formula, symmetry, case, functional, result
La3Fe2B2N3, "I4/mmm, no. 139", -, PBEsol, bulk elastic modulus 156 GPa
Pd2GeO6, -, free-standing 2D crystal, LAK, CBM depth below vacuum 6.22 eV
calcium titanium tungsten oxide CaTi2WO8, "C2/m, no. 12", "(010) face, 9.6 Å slab", LDA, E_vac − E_VBM 7.26 eV
C40 TaGe2, P6422, "(0001) surface, 4.5 Å film", PBEsol, D(E) averaged from about 0.2 eV below to about 0.2 eV above E_F 0.647 states/eV per atom
calcium zirconium oxide CaZrO3, "Cmcm, no. 63", "(010) face, 10.3 Å slab", HSE06, computed smallest direct gap 2.786 eV
MoCoNi2Si5, Imm2, "(100) surface, 7.6 Å film", PBEsol, surface energy σ 1.78 J m-2
cadmium mercury telluride Cd2HgTe3, "Cm, no. 8", "neutral Te vacancy (V_Te) (site 1 of 6), 36-atom simulation cell", r2SCAN, mean radial displacement of the defect's first coordination shell (positive outward) -0.115 angstrom; max. displacement of host atoms 1.018 angstrom
cobalt aluminum silicide Co2Al2Si, "P-3m1, no. 164", -, HSE06, D(E) averaged from about 0.4 eV below to about 0.4 eV above E_F 0.431 states/eV per atom
Hf2SnGeO8, Pmmm, "N substituting for O (next to 1 Hf and 2 Sn), 1 in 24", PBEsol, total spin moment per cell 1 μB; maximum site-projected spin moment 0.684 μB
yttrium manganese carbide YMnC2, "P63/mmc, no. 194", -, PBEsol, formation enthalpy -0.29 eV atom⁻¹
NaLiO2, P63/mmc, "(11-20) surface, 6.6 Å film", HSE06, computed E_gap 3.82 eV
titanium tantalum aluminum carbide TiTa5Al2C4, "P3m1, no. 156", "Mg-for-Ti substitution (Mg_Ti), on 1 of 4 sublattice sites", PBEsol, substitution energy 2.47 eV